Simulation summary

crystal; symmetry; system; method; result
TaP; Fdd2; -; PET-OMAD-S (machine-learned potential); "isotropic shear modulus μ (Hill approximation) 108.8 GPa; isotropic Young's modulus in the Voigt–Reuss–Hill (VRH) scheme 276.8 GPa; C11 337.4 GPa; C12 168.8 GPa; C13 138.2 GPa; C33 271.6 GPa"
zincblende InP; F-43m; -1.5% isotropic strain within the (001) plane; GFN1-xTB (tight binding); "energy relative to the unstrained structure 2.959 meV atom⁻¹; avg. in-plane stress (+ = tension) -1.205 GPa"